Within HSE06 hybrid DFT, Ag incorporated on the Ga sublattice in β-gallium(III) oxide (#12) (charge-state-specific ground-state geometry) (remark: the supercell may bias an open shell's anisotropy; not checked against measurements) is found to have a rate of change of the formation energy with equibiaxial tensile strain in (001), charge -1, Fermi level at the top of the valence band of -180 meV/% and a strain derivative of the defect formation energy under uniaxial tension along [100], charge state -1, Fermi level at the VBM of -18 meV/%.
Within HSE06 hybrid DFT, Mg incorporated on the Si sublattice in β-silicon nitride (charge-state-specific ground-state geometry) (remark: the supercell may bias an open shell's anisotropy; not checked against measurements) is found to have a slope of the defect formation energy versus biaxial strain in the (001) plane (tensile positive) for charge state 0 of -270 meV/%, a rate of change of the formation energy with uniaxial-stress tensile strain along [100], q = 0, lowest value over orientations of -161 meV/% and a strain derivative of the defect formation energy for uniaxial stress along [100] (tensile strain positive), charge state 0, maximum over defect orientations of -12 meV/%.
A La monovacancy in rhombohedral LAO (charge-state-specific ground-state geometry) was studied in HSEsol (remark: rough, as the host's stress is far from linear; the supercell may bias an open shell's anisotropy; not checked against measurements), where its rate of change of the formation energy with equibiaxial tensile strain in (001), charge -2, Fermi level at the top of the valence band equals 69 meV/%, its lowest slope of formation energy vs. tensile strain among defect orientations, uniaxial stress along [100], charge -2, Fermi level at the valence band maximum equals -84 meV/% and its strain coefficient of the formation energy (tension positive) for uniaxial loading along [100] with free lateral relaxation, most positive over orientations, charge -2, Fermi level at E_V equals 61 meV/%.
Within r2SCAN meta-GGA, W incorporated on the Ga sublattice in IGZO (#10) (cations ordered, energetically most favourable configuration at each charge) (remark: the supercell may bias an open shell's anisotropy; not checked against measurements) is found to have a rate of change of the formation energy with equibiaxial tensile strain in (001), charge +1, Fermi level at the top of the valence band of 24 meV/% and a strain derivative of the defect formation energy under uniaxial tension along [100], charge state +1, Fermi level at the VBM of 7 meV/%.
Mn incorporated on the Ti sublattice in anatase titania (#141) (charge-state-specific ground-state geometry) was studied in r2SCAN meta-GGA (remark: the supercell may bias an open shell's anisotropy; not checked against measurements), where its rate of change of the formation energy with equibiaxial tensile strain in (001), charge -1, Fermi level at the top of the valence band equals -122 meV/% and its strain derivative of the defect formation energy under uniaxial tension along [100], charge state -1, Fermi level at the VBM equals -49 meV/%.
Cu incorporated on the Hf sublattice in HZO (#7) (alloy with ordered site occupancies, energetically preferred defect structure taken separately for each charge) was studied in DD-r2SCAN (remark: the supercell may bias an open shell's anisotropy; not checked against measurements), where its rate of change of the formation energy with equibiaxial tensile strain in (001), charge -1, Fermi level at the top of the valence band equals 49 meV/% and its strain derivative of the defect formation energy under uniaxial tension along [100], charge state -1, Fermi level at the VBM equals 22 meV/%.
A N–H defect pair (N_O–H_i) in rutile germania (#136) (charge-state-specific ground-state geometry) was studied in HSE06 hybrid DFT (remark: the supercell may bias an open shell's anisotropy; not checked against measurements), where its rate of change of the formation energy with equibiaxial tensile strain in (001), charge +1, Fermi level at the top of the valence band equals -99 meV/%, its lowest slope of formation energy vs. tensile strain among defect orientations, uniaxial stress along [100], charge +1, Fermi level at the valence band maximum equals -65 meV/% and its strain coefficient of the formation energy (tension positive) for uniaxial loading along [100] with free lateral relaxation, most positive over orientations, charge +1, Fermi level at E_V equals 11 meV/%.
A F–N defect pair (F_O–N_i) in monoclinic hafnia (charge-state-specific ground-state geometry) was studied in r2SCAN meta-GGA (remark: the pair may not be bound; the supercell may bias an open shell's anisotropy; not checked against measurements), where its rate of change of the formation energy with equibiaxial tensile strain in (001), charge +3, Fermi level at the top of the valence band equals -86 meV/% and its strain derivative of the defect formation energy under uniaxial tension along [100], charge state +3, Fermi level at the VBM equals 32 meV/%.
Fe incorporated on the Si sublattice in sinoite (disilicon dinitride oxide) (charge-state-specific ground-state geometry) was studied in DD-r2SCAN (remark: the supercell may bias an open shell's anisotropy; not checked against measurements), where its slope of the defect formation energy versus biaxial strain in the (001) plane (tensile positive) for charge state 0 equals -140 meV/% and its strain derivative of the defect formation energy under uniaxial tension along [100], charge state 0 equals -71 meV/%.
Within r2SCAN meta-GGA, Fe incorporated on the In sublattice in c-indium(III) oxide (charge-state-specific ground-state geometry) (remark: the supercell may bias an open shell's anisotropy; not checked against measurements) is found to have a lowest (most negative or least positive) strain derivative of the formation energy among defect orientations, (001) biaxial tension, q = 0 of 71 meV/%, a maximum dE_f/dε over defect orientations for biaxial tensile strain in the (001) plane, charge state 0 of 75 meV/%, a rate of change of the formation energy with uniaxial-stress tensile strain along [110], q = 0, lowest value over orientations of 18 meV/% and a strain derivative of the defect formation energy for uniaxial stress along [110] (tensile strain positive), charge state 0, maximum over defect orientations of 30 meV/%.
Within DD-r2SCAN, B incorporated on the Mg sublattice in magnesia (charge-state-specific ground-state geometry) (remark: the supercell may bias an open shell's anisotropy; not checked against measurements) is found to have a slope of the defect formation energy versus biaxial strain in the (001) plane (tensile positive) for charge state 0 of -34 meV/%, a rate of change of the formation energy with uniaxial-stress tensile strain along [110], q = 0, lowest value over orientations of -49 meV/% and a strain derivative of the defect formation energy for uniaxial stress along [110] (tensile strain positive), charge state 0, maximum over defect orientations of 17 meV/%.
Within r2SCAN meta-GGA, a vacancy of O next to interstitial H in hexagonal La2O3 (P-3m1) (in its lowest form at each charge) (remark: the supercell may bias an open shell's anisotropy; not checked against measurements) is found to have a rate of change of the formation energy with equibiaxial tensile strain in (001), charge -3, Fermi level at the top of the valence band of -226 meV/% and a strain derivative of the defect formation energy under uniaxial tension along [100], charge state -3, Fermi level at the VBM of -43 meV/%.